crystal; case; functional; remark; result
a-Al₂O₃ slab with 7.2 surface OH per nm²; inhibitor layer of butylamine (bound by BuNH2 + OH* → C4H10N* + H2O), in-plane cell area 1.11 nm²; rev-vdW-DF2//r2SCAN+rVV10; "r2SCAN+rVV10 missed its lab check on layers' densities and losses; one patch of a glass that a learned potential made; some protons have moved; the full layer is unfavourable at 200 °C and 100 Pa; the slab has a lower form"; "differential reaction energy per molecule between coverages of 2.7 and 3.6 nm⁻² 0.27 eV; differential reaction energy per molecule between coverages of 3.6 and 4.5 nm⁻² 0.53 eV"
bare W(110) substrate; ordered monolayer of the carboxylic acid C13H10O2 (R-COOH → RCOO* + ½ H2, R = biphenyl-4-yl); rev-vdW-DF2; "not checked against measurements; a small difference, which magnifies errors"; reaction energy ΔE_r per molecule inserted into the monolayer (from 4.04 to 4.72 molecules/nm², negative if downhill) -3.0 eV
bare Cu(111) substrate; ordered monolayer of the thiol C11H24OS (R-SH → RS* + ½ H2, R = 11-hydroxyundecyl); rev-vdW-DF2; "not checked against measurements; without the metal adatoms that real thiolates bind; a small difference, which magnifies errors"; "reaction energy ΔE_r per molecule inserted into the monolayer (from 3.64 to 4.55 molecules/nm², negative if downhill) -1.9 eV; reaction energy ΔE_r per molecule inserted into the monolayer (from 4.55 to 5.21 molecules/nm², negative if downhill) -2.5 eV"
(0001) face of α-quartz (SiO₂) carrying 9.7 geminal silanol groups per square nanometre; ordered monolayer of the silanetriol C11H26O4Si (O-H* + R-Si(OH)3 → O-Si(OH)2R* + H2O, R = 11-hydroxyundecyl); r2SCAN+rVV10 on rev-vdW-DF2 geometries; "not checked against measurements; the silanes aren't cross-linked; a small difference, which magnifies errors; at one density or more, includes a rearrangement of the surface"; reaction energy ΔE_r per molecule inserted into the monolayer (from 3.25 to 4.87 molecules/nm², negative if downhill) -1.7 eV